First-principles data

- Si, vacancy–tellurium defect pair (VSi–TeSi), charge -1, spin 1/2, about Cs symmetry, nucleus: Si with 4 Si at 2.36 to 2.37 Å, 6.15 Å from the atom with the most spin, mean of 2 alike: PBEsol on HSE06 geometries local spin population from Voronoi analysis 0.012 electrons
- 4H-SiC, oxygen substituting for carbon (OC), 4H polytype, charge +1, spin 1/2, on the hexagonal site of C, about Cs symmetry, nucleus: Si with 3 C at 1.85 Å, with the most spin: PBEsol on HSE06 geometries local spin population from Voronoi analysis 0.353 electrons